{"compound": "CsCl-type RhIn", "method": "DFT-HSE06", "DOS near E_F (about ±0.4 eV) [states/eV per atom]": 0.393}